{"formula": "the reaction NH2* + NH* → NH3* + N* on Mo/N-terminated β-Mo2N(001)", "xc": "r2SCAN+rVV10//rev-vdW-DF2", "remark": "not checked against measurements; the program warned about an electronic state", "energy of reaction with all species adsorbed separately [eV]": 0.21}
{"formula": "a-Si3N4 with 4.3 NH2/nm² and 4.3 NH/nm²", "case": "reaction APTES → SiC9H23NO3* (in which the surface's N-Si bond parts; APTES = (3-aminopropyl)triethoxysilane), supercell area of 1.16 nm²", "xc": "HSE06-D3(BJ)//r2SCAN+rVV10", "remark": "not checked against measurements; its edge-sharing tetrahedra may be unusually reactive; one patch of a glass that a learned potential made; other bonds change too; the slab has a lower form", "ΔEr for forming the adsorbed products from the non-interacting reactants, with the surface annealed [eV]": -1.64}
{"formula": "organosilicate glass (SiCOH) with one methyl group to three Si (modelled as Si30C10O55H30)", "case": "reaction Si-O + H2O → Si-OH + H-O of one molecule with one Si-O bond, at one 1.6 Å bond picked as typical, with the attacked Si bonded to 4 O, and the leaving O to 2 Si at an angle of 164° to the bond", "xc": "r2SCAN+rVV10", "remark": "this method missed its lab check on reaction energies; the glass is a bond-switching model", "reaction energy relative to the gas-phase molecule and the pristine glass (negative = exothermic) [eV]": 0.37}
{"formula": "the reaction CH2N* → CH2* + N* on Si-terminated IrSi(011) (axes b < a < c)", "xc": "rev-vdW-DF2", "remark": "not checked against measurements", "energy of reaction with all species adsorbed separately [eV]": 0.74}
{"formula": "pristine (100) surface of TiN", "case": "reaction Mo(MeCp)(CO)2(NO) → O* + C8H7MoNO2* (Mo(MeCp)(CO)2(NO) = dicarbonyl(methylcyclopentadienyl)(nitrosyl)molybdenum) at a full inhibitor layer of acetylacetone (enol) (bound by Hacac → C5H7O2* + ½ H2; 3.4 per nm²), less one molecule per cell,, supercell area of 1.78 nm²", "xc": "rev-vdW-DF2//r2SCAN+rVV10", "remark": "not checked against measurements", "reaction energy before product desorption, relative to the separated reactants [eV]": -2.06}
{"formula": "the reaction BHF2* → BF2* + H* on Mo(110)", "xc": "optB88-vdW//rev-vdW-DF2", "remark": "not checked against measurements", "energy of reaction with all species adsorbed separately [eV]": 0.01}
{"formula": "loss of one H atom from adsorbed CH3CH(CH3)CH2C(CH3)CH3 to the Ru(10-15) surface, leaving CH3CH(CH3)CHC(CH3)CH3* and H*", "xc": "optB88-vdW//rev-vdW-DF2", "remark": "not checked against measurements", "energy of reaction with all species adsorbed separately [eV]": -0.63}
{"formula": "decomposition of adsorbed SiH3CH3 to adsorbed CH3 and adsorbed SiH3 on Si/Ti-terminated Ti5Si3(0001)", "xc": "optB88-vdW//rev-vdW-DF2", "remark": "not checked against measurements; the program warned about an electronic state", "energy of reaction with all species adsorbed separately [eV]": -0.57}
{"formula": "loss of one H from AlH2(N(CH3)3)* to form AlH(N(CH3)3)* and H* on cobalt (0001)", "xc": "RPBE//rev-vdW-DF2", "remark": "this method puts whole depositions too far uphill", "energy of reaction with all species adsorbed separately [eV]": -0.15}
{"formula": "reaction cyclo[C(CH2CH3)CH2CH2CHCH]* → EtCpH* + H* on Si-terminated NiSi2(111)", "case": "EtCpH: 1-ethylcyclopentadiene", "xc": "optB88-vdW//rev-vdW-DF2", "remark": "not checked against measurements", "energy of reaction with all species adsorbed separately [eV]": 0.26}
{"formula": "OH-terminated a-MoO3 (4.1 OH/nm²) as a model for molybdenum native oxide", "case": "reaction Hf(MeCp)2Me(OMe) → Hf(MeCp)2(OMe)* + Me* (Hf(MeCp)2Me(OMe) = methoxo(methyl)bis(methylcyclopentadienyl)hafnium), supercell area of 1.46 nm²", "xc": "r2SCAN+rVV10", "remark": "not checked against measurements; one patch of a glass that a learned potential made", "reaction energy before product desorption, relative to the separated reactants [eV]": -2.03}
{"formula": "the reaction Si3H8* + I* → SiH3SiH2SiH2* + HI* on Si-terminated tetragonal MoSi2(112)", "xc": "rev-vdW-DF2", "remark": "not checked against measurements", "energy of reaction with all species adsorbed separately [eV]": 0.62}